Simulation summary

Task: estimate the DFT-HSE06 result for the (10-10) surface of Zr6PdTe2 (space group P-62m, hexagonal) (20.0 Å thick film).
Answer: calculated energy gap 0.0 eV

Q: What does DFT-r2SCAN give for the (010) surface of Ag2Cr2SiS6 (space group C2/m) (15.4 Å film) (remark: not the ground state)?
A: The calculated energy gap is 0.9 eV.

Q: What does r2SCAN+SOC give for Hf2Te3 (space group P2_1/m, monoclinic)?
A: The calculated energy gap is 0.0 eV.

Task: estimate the DFT-PBEsol result for YCo4Sn6 (space group I-42m, tetragonal).
Answer: calculated energy gap 0.0 eV